First-principles data

Calculations on the (010) surface plane of TiIrGe (space group No. 62) (7.9 Å slab) with r2SCAN+rVV10 (remark: doubtful: the gap is so narrow that the bands may be crossed or inverted) yield a calculated direct band gap of 0.173 eV.
With LDA, we obtain for the (101) surface plane of Ta2NbO6 (space group No. 136) (8.6 Å slab) (remark: doubtful: it includes the strain energy of another functional's geometry) a specific surface energy of 2.01 J/m².
Calculations on AuGaSe2 (space group No. 121) with r2SCAN yield an orientationally averaged effective hole mass (harmonic average) of 0.543 mₑ.
With HSE06, we obtain for vanadium at the Zr position in MgZrNb2O8 (space group No. 3) (1-in-4 replacement) a substitution energy of 3.37 eV.
With HISS, we obtain for the (100) surface plane of Ir8Cu (space group No. 139) (16.2 Å slab) a density of electronic states g(E) within roughly 0.2 eV on either side of the Fermi level of 0.723 states/eV per atom.
With SevenNet-l3i5 (machine-learned potential), we obtain for I_Te (next to 1 Be and 3 Hg) in BeHg3Te4 (space group No. 38) (1-in-16 replacement) a substitution energy of -0.33 eV.
With r2SCAN, we obtain for Sc3HfZr2Ru3Ir3 (space group No. 44) an average distance from Hf to its 8 nearest neighbors of 2.793 Å.
With r2SCAN, we obtain for In substituting for Ga in Ga4GeSb2Te (space group I-42m) (1 in 16) an a of 6.086 Å, a lattice constant c of 12.13 Å, a mean distance between the dopant and its 4 nearest neighbours of 2.760 Å and a ΔV_atom/V_atom of 1.345 %.
With PBEsol, we obtain for the (010) surface plane of La6GeTe5 (space group No. 12) (13.5 Å slab) a work function Φ of 2.96 eV.
With r2SCAN, we obtain for the (10-11) surface of TaCo6Ge6 (space group P6/mmm) (11.2 Å film) a mean NN distance of 2.380 Å, a film thickness (nucleus to nucleus) of 10.17 Å and a min. internuclear distance of 2.247 Å.
With PBEsol, we obtain for Pd5Cu2Sb (space group I4/mmm) a c33 of 209.6 GPa, a c44 of 83.09 GPa, a Poisson's ratio νH in the Hill approximation of 0.366, a polycrystalline P-wave velocity of 4.751 km/s, a transverse elastic wave velocity in the polycrystal of 2.184 km/s and a θD from elastic constants of 301.5 K.
With HSE06, we obtain for the (110) surface plane of Zr3Ti2Ag (space group No. 123) (6.5 Å slab) a calculated energy gap of 0.00 eV.
Calculations on Ga substituting for Al (next to 12 Ti) in Ti8Al3 (space group C2/m) (1 in 9) with HSE06 yield a substitution energy of -0.27 eV.
Calculations on a slab cut parallel to the (110) plane of CuAl5 (slab thickness ca. 9 Å, Miller indices {111} in the underlying cubic lattice, In substitution at the outermost Al positions) with r2SCAN (remark: doubtful) yield a density of electronic states g(E) within roughly 0.2 eV on either side of the Fermi level of 0.353 states/eV per atom.
With r2SCAN, we obtain for a neutral Ti vacancy (site 2 of 2) in Ti3PtSe6 (space group R-3) (30-atom cell) a density of electronic states g(E) within roughly 0.4 eV on either side of the Fermi level of 0.505 states/eV per atom.
Calculations on neutral Nb_Ta (site 3 of 3) in TiTa3Nb2C3 (space group No. 156) (36-atom host supercell, chemical potentials taken from the elemental phases) with r2SCAN yield a defect formation energy of 0.12 eV.
Calculations on Cd_Pd (next to 4 Mg and 8 Pd) in MgCoPd6 (space group No. 123) (1-in-24 replacement) with HSE06 yield a density of electronic states g(E) within roughly 0.4 eV on either side of the Fermi level of 0.503 states/eV per atom, a spin polarization near EF of -36.68 %, a net spin magnetisation per cell of 14.06 Bohr magnetons and a maximum site-projected spin moment of 2.571 Bohr magnetons.
With LDA, we obtain for a neutral P vacancy (site 6 of 6) in Ga7P6Sb (space group R3m) (42-atom cell, from the pure elements) (remark: doubtful: it includes the strain energy of another functional's geometry) a defect formation energy of 3.31 eV.
With SevenNet-l3i5 (machine-learned potential), we obtain for NbMo2CrN2 (space group P4mm) (remark: doubtful: it relaxed to a cell whose proportions differ from the given one's by over 8%) a cell volume per atom of 12.0 A^3/atom.
Calculations on the (0001) surface of MnFe4 (space group R-3m) (4.0 Å film) with HSE06 yield a magnetic moment per atom of 3.16 Bohr magnetons per atom.
Calculations on SrLaVO4 (space group No. 63) with HSE06 (remark: doubtful: it includes the strain energy of another functional's geometry) yield a formation energy from the elements of -3.11 eV atom⁻¹.
With HSE06, we obtain for Cr_Ga in cubic gallium nitride (1-in-27 replacement) a net spin magnetisation per cell of 3 Bohr magnetons and a maximum site-projected spin moment of 2.778 Bohr magnetons.
Calculations on Ir3Rh (space group P4/mmm) with HISS yield a density of electronic states g(E) within roughly 0.4 eV on either side of the Fermi level of 0.690 states/eV per atom.
Calculations on NbRh2Pt (space group P4/mmm) with optB88-vdW yield a density of electronic states g(E) within roughly 0.4 eV on either side of the Fermi level of 0.596 states/eV per atom.